{"compound": "WSi2", "space_group": "I4/mmm, #139", "system": "Re in solid solution, element-rich limits at μ_i = μ_i(pure element) or where a vacancy formation energy reaches zero, other compounds neglected", "method": "RPBE on r²SCAN geometries", "remark": "not checked against measurements; may not be converged with the cell's size; this route is in doubt", "Q_int (equilibrium, W-rich, from the most stable site) [eV]": 8.87, "Q_int (equilibrium, Si-rich, from the most stable site) [eV]": 9.78}
{"compound": "MoN", "space_group": "Pnma, #62", "system": "Ir in solid solution, element-rich limits at μ_i = μ_i(pure element) or where a vacancy formation energy reaches zero, other compounds neglected", "method": "DFT-r2SCAN", "remark": "not checked against measurements; the perfect host can distort, which makes this less sure; this route is in doubt", "Q_int (equilibrium, Mo-rich, from the most stable site) [eV]": 7.24, "Q_int (equilibrium, N-rich, from the most stable site) [eV]": 8.27}
{"compound": "MoP", "space_group": "P-6m2, #187", "system": "Ag in solid solution, element-rich limits at μ_i = μ_i(pure element) or where a vacancy formation energy reaches zero, other compounds neglected", "method": "optB86b-vdW on r²SCAN geometries", "remark": "not checked against measurements", "Q_int (equilibrium, Mo-rich, from the most stable site) [eV]": 5.66, "Q_int (equilibrium, P-rich, from the most stable site) [eV]": 6.35}
{"compound": "TaN", "space_group": "P-6m2, #187", "system": "Os in solid solution, element-rich limits at μ_i = μ_i(pure element) or where a vacancy formation energy reaches zero, other compounds neglected", "method": "PBEsol on r²SCAN geometries", "remark": "not checked against measurements", "Q_int (equilibrium, Ta-rich, from the most stable site) [eV]": 9.95, "Q_int (equilibrium, N-rich, from the most stable site) [eV]": 12.61}